1. BiCdO2Cl in P4mm, tetragonal: HSE06+D3 calculated min. direct gap 4.03 eV, density ρ 6.59 g/cc
2. Cs2NaAcI6 in Pmc2_1, orthorhombic: r²SCAN+rVV10 density ρ 4.65 g/cc, cohesive energy 3.24 eV/atom
3. MnFeRu6 in Cmcm, orthorhombic: GGA-PBEsol calculated Eg 0.00 eV
4. KMnCr2Te3 in Pm: GGA-PBE E_f -0.36 eV/atom